Computed values

Task: estimate the r2SCAN meta-GGA result for a neutral As vacancy in Li₂Zn₂PAs [R3m] (+1.2% biaxial strain in the (0001) plane (cubic {111}), 24-atom supercell).
Answer: calculated energy gap between occupied and unoccupied states 0.000 eV

Q: What does rigid-ion Morse (force field) give for the (110) surface of rock-salt ZnO [Fm-3m] (10.7 Å thick film)?
A: The surface energy γ is 1.94 J/m².

Task: estimate the RPBE result for the (10-11) surface of AlB₂ [P6/mmm] (12.2 Å thick film) (remark: doubtful: it includes the strain energy of another functional's geometry).
Answer: surface energy γ 1.33 J/m²

Task: estimate the r2SCAN meta-GGA result for C on the As site (next to 1 Sn and 3 Zn) in ZnSnAs₂ [R3m] (1/14 substitution).
Answer: lattice parameter a 4.078 Å, c-axis length 20.29 Å, mean dopant-site bond length (CN = 4) 2.041 Å and relative change in volume per atom -3.862 %

Q: What does DFT-LDA give for the (001) surface of TiN (4.2 Å thick film)?
A: The work function φ is 2.97 eV.
When TiN (Fm-3m) is measured, the work function is 3.75 eV.

Q: What does r2SCAN+D3(BJ) give for SnSSe [P2₁/m]?
A: The average interlayer spacing is 6.117 Å.

Q: What does PBE+D3(BJ) give for the (001) surface of Li₂AgSn₂ [I4₁/amd] (5.0 Å thick film) (remark: doubtful: it includes the strain energy of another functional's geometry)?
A: The surface energy γ is 1.15 J/m².

Task: estimate the rev-vdW-DF2 result for a nanosheet of CdCl₂ [R-3m] (3-layer).
Answer: electron effective mass 0.38 m0